First-principles data

According to DFT-r2SCAN, a Zn atom (bonded to 4 O; 3.34 Å from the defect) at interstitial H (charge -1; as H on metal; nearest metals In at 1.8 Å, In at 1.9 Å, Zn at 2.8 Å, Zn at 3.0 Å and Zn at 3.3 Å) in low-density a-InGaZnO4 model with ρ = 5.24 g·cm⁻³ (remark: such values missed their lab check; a learned potential made the glass; usually not the lowest form at this charge; includes a lasting rearrangement of the glass; the sign means little, as η is near 1) has a nuclear quadrupole coupling constant C_Q of ⁶⁷Zn of -14.0 MHz and a η (EFG) of 0.94.